Compound & Case & Theory & Remark & Result \\
\hline
unsupported 6-cation-layer HfO$_2$ (001) slab cleaved from the tetragonal P42/nmc phase & both surfaces with 1 × (2 Cl in place of one O) per 25 Å² cell each, indexed to a 3.6 Å × 3.6 Å × 5.2 Å cell & HSE06 on r2SCAN+rVV10 geometries & not checked against measurements; the film left that phase as it relaxed, and what it became depends on the search; the k-mesh can miss a band edge & ionization energy of the surface with the higher vacuum level 9.01 eV; lower of the two faces' vacuum levels minus the valence band edge energy 7.82 eV; electron affinity of the surface with the higher vacuum level 4.72 eV; E$_{EA}$ on the low-vacuum-level side of the slab 3.53 eV; calculated energy band gap (counting any surface states) 4.29 eV \\
unsupported ultrathin film of rutile-phase TiO$_2$ (P42/mnm) consisting of 4 cation planes parallel to (110) & 2×1 cell, with 1 × (O replaced by 2 F) on each face per 38 Å² cell & HSE06 on r2SCAN+rVV10 geometries & this method missed its lab check; the k-mesh can miss a band edge & ionization energy from the bulk VBM averaged over both surfaces 8.85 eV \\
a free-standing (100) film of 6 cation layers cut from antipolar orthorhombic (Pbca) ZrO2 & indexed on a 10.1 × 5.3 × 5.1 Å cell, with 2 × (O added as a peroxide) on each face per 27 Å² cell & r2SCAN+rVV10 & not checked against measurements; the k-mesh can miss a band edge & ionisation energy I (mean of top and bottom faces) 7.96 eV; mean of the top- and bottom-surface EAs 5.03 eV; calculated energy band gap (counting any surface states) 2.92 eV \\
a free-standing (011) film of 6 cation layers cut from polar orthorhombic (Pca21) Hf0.5Zr0.5O2 & polar axis c, Hf and Zr in alternate planes, 1×2 cell, with 1 × (O²⁻ added on the positive face and O²⁻ taken off on the negative face) per 75 Å² cell & one-shot HSE06 on r2SCAN+rVV10 orbitals and geometries & not checked against measurements; the k-mesh can miss a band edge & ionization potential of the positively poled surface 6.96 eV; ionization potential of the negatively polarized surface 6.67 eV; χ (P⁺ surface) 1.87 eV; EA of the negatively polarized surface 1.58 eV; calculated energy band gap (counting any surface states) 5.09 eV \\
free-standing α-Al$_2$O$_3$(11-20) thin film (corundum, R-3c, 6 cation layers) & indexed with a = 4.8 Å, b = 4.8 Å, c = 13.0 Å, coverage of 2 HCl per 36 Å² on each surface & r2SCAN+rVV10 & not checked against measurements; sensitive to the arrangement of H; the k-mesh can miss a band edge & ionisation energy I (mean of top and bottom faces) 7.81 eV; mean of the top- and bottom-surface EAs 2.34 eV; calculated energy band gap (counting any surface states) 5.47 eV \\
a free-standing (0001) film of 3 cation layers cut from wurtzite (P63mc) GaN & bare, faces named by its polarization as cut & one-shot HSE06 on r2SCAN+rVV10 orbitals and geometries & not checked against measurements; the film left that phase as it relaxed, and what it became depends on the search; the k-mesh can miss a band edge & ionization potential of the positively poled surface 6.14 eV; ionization potential of the negatively polarized surface 6.14 eV; χ (P⁺ surface) 2.46 eV; EA of the negatively polarized surface 2.46 eV; calculated energy band gap (counting any surface states) 3.68 eV \\
free-standing wurtzite (P6_3mc) ZnO(10-10) slab with 6 cation layers & (2×1) surface cell of 34 Å², 1 NH$_3$ adsorbed per side & one-shot HSE06 on r2SCAN+rVV10 orbitals and geometries & not checked against measurements; sensitive to the arrangement of H; the k-mesh can miss a band edge & ionization energy of the surface with the higher vacuum level 5.00 eV; lower of the two faces' vacuum levels minus the valence band edge energy 4.97 eV; electron affinity of the surface with the higher vacuum level 2.35 eV; E$_{EA}$ on the low-vacuum-level side of the slab 2.32 eV; calculated energy band gap (counting any surface states) 2.65 eV \\
(100)-oriented freestanding β-Ga$_2$O$_3$ (C2/m) film 6 cation layers thick & 12.2 × 3.0 × 5.8 Å cell setting, 2×1 lateral supercell, uptake of 1 NH$_3$ per 35 Å² of each surface & one-shot HSE06 on r2SCAN+rVV10 orbitals and geometries & not checked against measurements; sensitive to the arrangement of H; the k-mesh can miss a band edge & ionisation energy I (mean of top and bottom faces) 5.54 eV; mean of the top- and bottom-surface EAs 1.48 eV; calculated energy band gap (counting any surface states) 4.07 eV \\